DFT results

Formula	Space group	Case	Functional	Remark	Result
Cd2Pb4Se3S3	P1	-	GGA-PBEsol	-	E_form -0.51 eV atom⁻¹
Sr3C	Cmme	-	r²SCAN+SOC	-	DOS within ~0.2 eV of E_F 1.023 states/eV per atom
Ga4BP5	R3m	under 6 GPa	RS-DDH	-	calculated direct gap E_g,dir 1.418 eV
PbZnOTe	P6_3mc	-	GGA-PBEsol	without LO-TO splitting	top zone-centre optical mode 534 1/cm